Calculated properties

PBEsol on HSE06 geometries predicts that a Fe-for-Ga substitution paired with a Ca-for-Ga substitution in wurtzite GaN (P6<sub>3</sub>mc) (charge 0, spin 2, about Cs symmetry, nucleus: Ga with 4 N at 1.94 to 1.96 Å, 3.21 Å from the atom with the most spin, mean of 2 alike) (remark: the isotropic part lacks core polarization) has an A<sub>iso</sub>(⁶⁹Ga) of 13.2 MHz and an axial hyperfine coupling constant b of ⁶⁹Ga (with A∥ = a + 2b) of 1.78 MHz.
HSE06 gives a Fe-for-Ga substitution in monoclinic Ga<sub>2</sub>O<sub>3</sub> (charge -1, spin 2, on the Ga site with 6 O at a mean 2.00 Å, about Cs symmetry, nucleus: Ga with 6 O at 1.89 to 2.11 Å, 3.04 Å from the atom with the most spin, mean of 2 alike) (remark: rough, as it's sensitive to the k-mesh; the isotropic part lacks core polarization) an A<sub>iso</sub>(⁶⁹Ga) of -7.86 MHz and an axial hyperfine coupling constant b of ⁶⁹Ga (with A∥ = a + 2b) of 0.58 MHz.
DD-PBE0 on HSE06 geometries gives a Ga-for-Al substitution paired with a C-for-N substitution in wurtzite AlN (charge +1, spin 1, about C1 symmetry, nucleus: Ga with 3 N at 1.90 to 1.94 Å and 1 C at 2.00 Å, part of the defect, 2.0 Å from the atom with the most spin) (remark: the isotropic part lacks core polarization) an A<sub>iso</sub>(⁶⁹Ga) of -81.1 MHz and an axial hyperfine coupling constant b of ⁶⁹Ga (with A∥ = a + 2b) of 10.5 MHz.
DD-PBE0 on HSE06 geometries gives a P vacancy paired with a Cd-for-Ga substitution in zinc-blende GaP (charge +1, spin 1/2, about Cs symmetry, nucleus: Ga with 4 P at 2.36 to 2.39 Å, 3.68 Å from the atom with the most spin, mean of 2 alike, the higher in isotropic coupling's size of 2 such) (remark: this charge is never the stable one; the isotropic part lacks core polarization) an A<sub>iso</sub>(⁶⁹Ga) of 26.7 MHz and an axial hyperfine coupling constant b of ⁶⁹Ga (with A∥ = a + 2b) of 1.90 MHz.
HSE06 predicts that a Ga-for-Si substitution paired with an As-for-Si substitution in quartz (SiO<sub>2</sub>) (P3<sub>2</sub>21) (charge +1, spin 1/2, about C1 symmetry, nucleus: Ga with 4 O at 1.75 to 1.94 Å, part of the defect, 1.94 Å from the atom with the most spin) (remark: HSE06, which gave the structure, may spread the hole too far; the isotropic part lacks core polarization) has an A<sub>iso</sub>(⁶⁹Ga) of -60.8 MHz and an axial hyperfine coupling constant b of ⁶⁹Ga (with A∥ = a + 2b) of -1.16 MHz.
r²SCAN on HSE06 geometries predicts that an interstitial Ta atom in zinc-blende GaAs (F-43m) (charge +1, spin 1, about C3v symmetry, nucleus: Ga with 4 As at 2.39 to 2.61 Å and 1 Ta at 2.52 Å, 2.52 Å from the atom with the most spin) (remark: the isotropic part lacks core polarization; in a test radical the isotropic part was over 25% off the all-electron value) has an A<sub>iso</sub>(⁶⁹Ga) of -118 MHz and an axial hyperfine coupling constant b of ⁶⁹Ga (with A∥ = a + 2b) of -0.69 MHz.
PBEsol on HSE06 geometries predicts that an O vacancy paired with a Ga-for-Zr substitution in m-ZrO<sub>2</sub> (charge +2, spin 1/2, on the O site with 3 Zr at a mean 2.09 Å, about C1 symmetry, nucleus: Ga with 5 O at 1.92 to 2.03 Å, part of the defect, 1.97 Å from the atom with the most spin) (remark: the isotropic part lacks core polarization) has an A<sub>iso</sub>(⁶⁹Ga) of -73.1 MHz and an axial hyperfine coupling constant b of ⁶⁹Ga (with A∥ = a + 2b) of 0.38 MHz.